## stannite Cu2HgSiTe4 (I-42m), Ag substituting for Hg, 1 in 5
r²SCAN+D3(BJ) results
remark: doubtful: it includes the strain energy of another functional's geometry
substitution energy: 0.1 eV

## triclinic SnZnY₂ (P1̄), substitutional indium impurity at the tin site, 1 in every 8 substituted
HSE06 results
substitution energy: 0.8 eV

## monoclinic BiSrO₃ (C2/c), substitutional tellurium impurity at the bismuth site (site 2 of 2), 1 in every 8 substituted
GGA-PBEsol results
substitution energy: -0.9 eV

## CdI2-type SiS2 (P-3m1), Nb substituting for Si, 1 in 9
optPBE-vdW results
substitution energy: -0.5 eV